Crystal & Case & Method & Remark & Result \\
\hline
clean Mo(110) & MoCl5 adsorbed on a full inhibitor layer of acetone (bound by acetone → C3H5O* + ½ H2; 4.6 per nm²), less one molecule per cell,, 1.54 nm² surface unit cell & transition-state theory on optB88-vdW//r2SCAN+rVV10 & not checked against measurements; the inhibitors move aside, over an unknown barrier; with estimated vibrations & molecular desorption activation energy from the local Arrhenius slope at 400 °C 4.28 eV; log10 of the molecular desorption rate constant in s⁻¹ at 250 °C -23.2; log10 of the molecular desorption rate constant in s⁻¹ at 400 °C -14.0; log10 of the molecular desorption rate constant in s⁻¹ at 550 °C -8.2 \\
bare (001) face of TiSi$_2$ in the C54 structure (Strukturbericht notation) & butanethiol adsorbed, 1.57 nm² surface unit cell & transition-state theory on r2SCAN+rVV10 & not checked against measurements; the slab has a lower form & molecular desorption activation energy from the local Arrhenius slope at 250 °C 1.35 eV; log10 of the pre-exponential factor for molecular desorption in s⁻¹ at 250 °C 17.9; log10 of the molecular desorption rate constant in s⁻¹ at 150 °C 1.8; log10 of the molecular desorption rate constant in s⁻¹ at 250 °C 4.9; log10 of the molecular desorption rate constant in s⁻¹ at 350 °C 7.0; log10 of the molecular desorption rate constant in s⁻¹ at 450 °C 8.5 \\
clean TiN(100) surface & butylsilane adsorbed, 1.16 nm² surface unit cell & transition-state theory on optB88-vdW//r2SCAN+rVV10 & not checked against measurements & molecular desorption activation energy from the local Arrhenius slope at 250 °C 0.95 eV; log10 of the molecular desorption rate constant in s⁻¹ at 150 °C 8.2; log10 of the molecular desorption rate constant in s⁻¹ at 250 °C 10.4; log10 of the molecular desorption rate constant in s⁻¹ at 350 °C 11.8; log10 of the molecular desorption rate constant in s⁻¹ at 450 °C 12.9 \\
clean W(110) & trimethylaluminium adsorbed on a full inhibitor layer of butanethiol (bound by BuSH → C4H9* + S* + ½ H2; 2.7 per nm²), 1.48 nm² surface unit cell & transition-state theory on rev-vdW-DF2//r2SCAN+rVV10 & not checked against measurements; with estimated vibrations & molecular desorption activation energy from the local Arrhenius slope at 250 °C 0.85 eV; log10 of the molecular desorption rate constant in s⁻¹ at 150 °C 9.1; log10 of the molecular desorption rate constant in s⁻¹ at 250 °C 11.1; log10 of the molecular desorption rate constant in s⁻¹ at 350 °C 12.4 \\
amorphous HfO$_2$ with 6.7 OH/nm² & H2O adsorbed on a full inhibitor layer of chlorotrimethylsilane (bound by SiMe3Cl + H* → SiC3H9* + HCl; 2.5 per nm²), 1.19 nm² surface unit cell & transition-state theory on ωB97M-V//r2SCAN+rVV10 & r2SCAN+rVV10 missed its lab check on layers' densities and losses; one patch of a glass that a learned potential made & molecular desorption activation energy from the local Arrhenius slope at 250 °C 0.92 eV; log10 of the molecular desorption rate constant in s⁻¹ at 150 °C 5.6; log10 of the molecular desorption rate constant in s⁻¹ at 250 °C 7.7; log10 of the molecular desorption rate constant in s⁻¹ at 350 °C 9.1; log10 of the molecular desorption rate constant in s⁻¹ at 450 °C 10.1 \\
clean Ru(0001) & HfCl4 adsorbed on a full inhibitor layer of ethanol (bound by EtOH → C2H5O* + ½ H2; 5.7 per nm²), less one molecule per cell,, 1.57 nm² surface unit cell & transition-state theory on rev-vdW-DF2//r2SCAN+rVV10 & not checked against measurements; the inhibitors move aside, over an unknown barrier; with estimated vibrations & molecular desorption activation energy from the local Arrhenius slope at 250 °C 2.07 eV; log10 of the molecular desorption rate constant in s⁻¹ at 150 °C -7.1; log10 of the molecular desorption rate constant in s⁻¹ at 250 °C -2.4; log10 of the molecular desorption rate constant in s⁻¹ at 350 °C 0.8 \\
bare amorphous Al2O3 & MoCl5 adsorbed on a full inhibitor layer of (dimethylamino)trimethylsilane (bound by SiMe3(NMe2) → SiC4H12N* + CH3*; 0.9 per nm²), 1.11 nm² cell & transition-state theory on rev-vdW-DF2//r2SCAN+rVV10 & not checked against measurements; one patch of a glass that a learned potential made; with estimated vibrations & molecular desorption activation energy from the local Arrhenius slope at 400 °C 1.14 eV; log10 of the molecular desorption rate constant in s⁻¹ at 250 °C 6.9; log10 of the molecular desorption rate constant in s⁻¹ at 400 °C 9.4; log10 of the molecular desorption rate constant in s⁻¹ at 550 °C 10.9 \\
amorphous Si3N4 with 4.3 NH2 and 4.3 NH per nm² & MoO2Cl2 adsorbed on a full inhibitor layer of pivalic acid (bound by tBuCOOH + NH2* → C5H9O2* + NH3; 3.4 per nm²), less one molecule per cell,, 1.16 nm² cell & transition-state theory on optB88-vdW//r2SCAN+rVV10 & not checked against measurements; one patch of a glass that a learned potential made; the slab has a lower form; with estimated vibrations & molecular desorption activation energy from the local Arrhenius slope at 400 °C 1.09 eV; log10 of the molecular desorption rate constant in s⁻¹ at 250 °C 8.4; log10 of the molecular desorption rate constant in s⁻¹ at 400 °C 10.8; log10 of the molecular desorption rate constant in s⁻¹ at 550 °C 12.3 \\